DFT results

With r2SCAN on HSE06 geometries, we obtain for ruthenium in an interstitial position in α-Al2O3 in R-3c, No. 167 (charge -1, spin 1/2, about C1 symmetry, nucleus: O with 4 Al at 1.88 to 2.11 Å and 1 Ru at 2.52 Å, 2.52 Å from the atom with the most spin) (remark: this charge is never the stable one; in a test radical the isotropic part was over 25% off the all-electron value) an isotropic ¹⁷O hyperfine constant A_iso of -33.7 MHz and an A_dip(¹⁷O) (A∥ = A_iso + 2A_dip) of -4.06 MHz.
Calculations on a carbon atom occupying an oxygen lattice site paired with a vacancy on the oxygen sublattice in ferroelectric orthorhombic HfO2 (charge +1, spin 1/2, on the O site with 4 Hf at a mean 2.18 Å and the O site with 4 Hf at a mean 2.18 Å, about C1 symmetry, nucleus: O with 3 Hf at 2.03 to 2.13 Å, 2.78 Å from the atom with the most spin) with HSE06 (remark: this charge is never the stable one; the electron may be partly the host's own) yield an isotropic ¹⁷O hyperfine constant A_iso of -12.9 MHz, an A_dip(¹⁷O) (A∥ = A_iso + 2A_dip) of -6.53 MHz, an oxygen-17 quadrupole coupling constant (QCC) of 1.62 MHz, an electric field gradient asymmetry parameter of 0.38, a Voronoi spin population of the atom of 0.043 electrons and a s-projected spin magnetization within the atom's PAW sphere of 0.002 electrons.